| compound | space group | case | theory | energy relative to the unstrained cell [meV/atom] | mean in-plane stress, positive in tension [GPa] |
|---|---|---|---|---|---|
| Nb₄Mn | I4/m | +3% (001) biaxial strain | PET-MAD-S 1.6 (machine-learned potential) | 27.85 | 8.410 |